Crystal	Case	Functional	Remark	Surface-normal component of the infrared intensity per cell [km/mol]
amorphous SiO2 with 4.1 OH per nm²	band of the Si-O stretch of O bonded to Mo and Si (the lower in wavenumber of 2 such; one mode per cell) at the reacting site before the step O-H* + (O)2MoCl3* → (O)3MoCl2* + HCl (earlier: MoCl5 binds at O-H and loses Cl as HCl, then the grafted group loses Cl as HCl to another O-H), 1.5 nm² cell	rev-vdW-DF2	not checked against measurements; one small patch, and a learned potential made the glass; less sure, as it couples to atoms that were held	14